Calculated properties

Crystal	Space group	Functional	Result
monoclinic C16H18Au2Cl2S2	P21/c, monoclinic	r2SCAN+rVV10	average net Bader charge per Au atom 0.21 e; average net Bader charge per C atom -0.05 e; average net Bader charge per H atom 0.06 e; average net Bader charge per S atom 0.14 e; average net Bader charge per Cl atom -0.53 e
cubic GdPt3	Pm-3m, cubic	DFT (r2SCAN)	average net Bader charge per Gd atom 1.65 e; average net Bader charge per Pt atom -0.55 e
orthorhombic MgMn4P2	Cmmm, orthorhombic	DFT (r2SCAN)	average net Bader charge per Mg atom 1.59 e; average net Bader charge per Mn atom 0.28 e; average net Bader charge per P atom -1.36 e
orthorhombic C10H4S4	C2221, orthorhombic	r2SCAN+rVV10	average net Bader charge per C atom -0.16 e; average net Bader charge per H atom 0.10 e; average net Bader charge per S atom 0.30 e
monoclinic NbVO4	C2, monoclinic	r2SCAN+U	average net Bader charge per Nb atom 2.90 e; average net Bader charge per V atom 1.98 e; average net Bader charge per O atom -1.22 e
Zr4N	Cmce	DFT (r2SCAN)	average net Bader charge per Zr atom 0.49 e; average net Bader charge per N atom -1.98 e
rhombohedral V6Au	R-3, rhombohedral	DFT (r2SCAN)	average net Bader charge per V atom 0.23 e; average net Bader charge per Au atom -1.38 e
triclinic C30H24O4P2	P-1, triclinic	r2SCAN+rVV10	average net Bader charge per C atom -0.09 e; average net Bader charge per H atom 0.08 e; average net Bader charge per P atom 3.43 e; average net Bader charge per O atom -1.46 e
tetragonal Sc4TcTl3	P4/mmm, tetragonal	DFT (r2SCAN)	average net Bader charge per Sc atom 1.40 e; average net Bader charge per Tc atom -1.73 e; average net Bader charge per Tl atom -1.29 e
La2MgIr4As3	P-4m2	DFT (r2SCAN)	average net Bader charge per La atom 1.60 e; average net Bader charge per Mg atom 1.58 e; average net Bader charge per Ir atom -1.01 e; average net Bader charge per As atom -0.24 e
monoclinic AgPS3	C2/m, monoclinic	DFT (r2SCAN)	average net Bader charge per Ag atom 0.49 e; average net Bader charge per P atom 1.55 e; average net Bader charge per S atom -0.68 e
orthorhombic AuSn2	Pnnm, orthorhombic	DFT (r2SCAN)	average net Bader charge per Au atom -1.00 e; average net Bader charge per Sn atom 0.50 e
tetragonal V2Al3	P4/m, tetragonal	DFT (r2SCAN)	average net Bader charge per V atom 0.11 e; average net Bader charge per Al atom -0.07 e
monoclinic KPb2OsO6	P21/c, monoclinic	DFT (r2SCAN)	average net Bader charge per K atom 0.85 e; average net Bader charge per Pb atom 1.48 e; average net Bader charge per Os atom 2.67 e; average net Bader charge per O atom -1.08 e
rhombohedral AuScS2	R-3m, rhombohedral	DFT (r2SCAN)	average net Bader charge per Au atom 0.19 e; average net Bader charge per Sc atom 1.88 e; average net Bader charge per S atom -1.04 e
tetragonal Ca2MgNi4P3	P-4m2, tetragonal	DFT (r2SCAN)	average net Bader charge per Ca atom 1.37 e; average net Bader charge per Mg atom 1.53 e; average net Bader charge per Ni atom -0.33 e; average net Bader charge per P atom -0.99 e
Ca3Pd2Al9	Immm	DFT (r2SCAN)	average net Bader charge per Ca atom 1.32 e; average net Bader charge per Pd atom -2.04 e; average net Bader charge per Al atom 0.01 e
orthorhombic NbVFe	Amm2, orthorhombic	DFT (r2SCAN)	average net Bader charge per Nb atom 0.60 e; average net Bader charge per V atom 0.19 e; average net Bader charge per Fe atom -0.79 e
monoclinic Sc6InP2Se3	C2/m, monoclinic	DFT (r2SCAN)	average net Bader charge per Sc atom 1.62 e; average net Bader charge per In atom -1.54 e; average net Bader charge per P atom -1.92 e; average net Bader charge per Se atom -1.44 e
vacancy-ordered double perovskite Cs2PtBr6	Fm-3m	r2SCAN+rVV10	average net Bader charge per Cs atom 0.85 e; average net Bader charge per Pt atom 0.67 e; average net Bader charge per Br atom -0.39 e
hexagonal Hf6RuTe2	P-62m, hexagonal	DFT (r2SCAN)	average net Bader charge per Hf atom 0.97 e; average net Bader charge per Ru atom -2.40 e; average net Bader charge per Te atom -1.70 e
orthorhombic BPS4	I222, orthorhombic	r2SCAN+rVV10	average net Bader charge per B atom 1.64 e; average net Bader charge per P atom 1.60 e; average net Bader charge per S atom -0.81 e
cubic HoH2	-	DFT (r2SCAN)	average net Bader charge per Ho atom 1.65 e; average net Bader charge per H atom -0.82 e
orthorhombic La4Bi3As	Cmmm, orthorhombic	r2SCAN+rVV10	average net Bader charge per La atom 1.58 e; average net Bader charge per Bi atom -1.54 e; average net Bader charge per As atom -1.73 e